r2SCAN+SOC predicts that Al2 C2 V3 W1 (space group No. 156) has a density of states within about 0.2 eV of the Fermi energy of 0.531 states/eV per atom.
r2SCAN gives C3 Mo1 Si1 Ta1 (space group No. 156) a density of states within about 0.2 eV of the Fermi energy of 0.471 states/eV per atom.
PBEsol predicts that Nb1 O1 Sc3 (space group No. 221) has a density of states within about 0.2 eV of the Fermi energy of 1.165 states/eV per atom, an arithmetic mean of the Voigt and Reuss shear moduli of 56.78 GPa, a Hill Young's modulus E_H of 145.9 GPa, a second-order elastic constant C11 of 168.5 GPa, a second-order elastic constant C12 of 85.01 GPa and a second-order elastic constant C44 of 69.78 GPa.
r2SCAN gives Mo1 Pd2 (space group No. 63) a density of states within about 0.2 eV of the Fermi energy of 0.527 states/eV per atom, a Drude ħω_p (rms average over x, y and z) of 4.378 eV and a product of resistivity and electron mean free path, averaged over directions of 12.00 10⁻¹⁶ Ω m².
PBEsol+SOC predicts that Ni5Au (space group P4/mmm) has a density of states within about 0.2 eV of the Fermi energy of 1.630 states/eV per atom, a largest local magnetic moment (spin contribution) of 0.640 μB and a maximum magnitude of the site-projected orbital moment of 0.065 μB.
LDA predicts that Al1 Ca1 Ni4 (space group No. 216) (at the lattice parameters of CaMgNi4) has a density of states within about 0.2 eV of the Fermi energy of 0.788 states/eV per atom.
LDA predicts that Ba1 La3 Pd1 (space group No. 221) has a density of states within about 0.2 eV of the Fermi energy of 2.363 states/eV per atom, an arithmetic mean of the Voigt and Reuss shear moduli of 5.56 GPa, a Hill Young's modulus E_H of 15.89 GPa, a second-order elastic constant C11 of 52.69 GPa, a second-order elastic constant C12 of 29.09 GPa and a second-order elastic constant C44 of 3.18 GPa.
r2SCAN predicts that Ir1 Mo1 (space group No. 65) has a density of states within about 0.2 eV of the Fermi energy of 0.815 states/eV per atom, a Fermi velocity averaged over the Fermi surface of 3.877 10⁵ m/s, a Drude ħω_p (rms average over x, y and z) of 5.480 eV and a product of resistivity and electron mean free path, averaged over directions of 8.226 10⁻¹⁶ Ω m².
WC predicts that Ti3Pt4 (space group I4/mmm) has a density of states within about 0.2 eV of the Fermi energy of 0.753 states/eV per atom.
r2SCAN predicts that Ir1 V7 (space group No. 139) has a density of states within about 0.2 eV of the Fermi energy of 0.882 states/eV per atom.
LDA gives N2 Nb4 S1 Sn1 (space group No. 187) (at the lattice parameters of Nb4B2SnS) a density of states within about 0.2 eV of the Fermi energy of 0.810 states/eV per atom.
r2SCAN gives C1 Fe1 Mg1 Ni2 (space group No. 123) (-1% [100] uniaxial strain) a density of states within about 0.2 eV of the Fermi energy of 0.557 states/eV per atom, a spin polarization near the Fermi level of 14.30 % and a largest local magnetic moment (spin contribution) of 2.396 μB.